r2SCAN with half a core hole predicts that an O atom (neighbours Ga at 1.83 Å (which has 4 O), Ga at 1.93 Å (5 O), Zn at 2.04 Å (4 O)) in a-InGaZnO4 obtained at a quenching rate of 3 K ps⁻¹ (pristine structure from quench run 4, 1 eV line broadening, absolute energy scale set by the measured peak of ZnO) (remark: such values missed their lab check; a learned potential made the glass) has an O K-edge XANES onset energy at σ = 0.25 Mb of 532.43 eV, a normalized first moment of the O K-edge XAS spectrum over 528–548 eV of 539.06 eV, an energy of the 1st of 4 peaks in the oxygen K-edge X-ray absorption spectrum of 534.5 eV, an absorption peak position E_peak at the O K edge (peak 2 of 4) of 537.1 eV, an O K-edge XAS peak energy E_peak (3rd of 4) of 540.0 eV and a photon energy of the 4th of 4 absorption maxima at the oxygen K edge of 545.0 eV.